Computed values

Boltzmann equation in r2SCAN gives beta-zinc tetraborate a Wigner coherence term as a fraction of the total lattice thermal conductivity at 300 K (r2SCAN, Boltzmann transport) of 2.41 %, a ratio of maximum to minimum directional lattice thermal conductivity at 300 K from the Boltzmann transport equation with the r2SCAN functional of 1.21, a lattice thermal conductivity along the least conductive direction at 300 K (BTE, r2SCAN) of 20.88 W/m·K, a mean relative phonon linewidth at 300 K (r2SCAN) of 0.8 % and a mean phonon thermal conductivity at 300 K calculated with the r2SCAN functional of 23.59 W/m·K.